DFT results

* ferroelectric Pca2_1 Hf₀.₅Zr₀.₅O₂(001) film sandwiched between Ti-terminated TiN(111) electrodes under short-circuit conditions, 8 cation planes thick, ordered alloy, rock-salt TiN strained to fit the film, abrupt single-domain model, polarization counted from cubic fluorite, with 1/2 O removed and 1/2 N added for each outermost cation at its top interface, polarized toward the top interface: RPBE on r2SCAN+rVV10 geometries (remark: not checked against measurements; the film became distorted at an interface; the reference film became distorted at an interface) top-interface CBO shift from the stoichiometric-interface value 0.13 eV
* W/o-Hf₀.₅Zr₀.₅O₂/W stack in short circuit ((001)-oriented Pca2_1 film, (110)-oriented metal), 8 cation planes thick, ordered alloy, bcc W strained to fit the film, abrupt single-domain model, polarization counted from cubic fluorite, with Sr in place of all the outermost cations and 1 O removed for each outermost cation at its top interface, polarized away from the top interface: TASK on r2SCAN+rVV10 geometries (remark: not checked against measurements) top-interface CBO shift from the stoichiometric-interface value -0.60 eV